Computed values

Crystal & Symmetry & Method & Volume [Å³/atom] \\
\hline
La4Ir2Rh & C2/m & PET-OMat-S (machine-learned potential) & 29.0 \\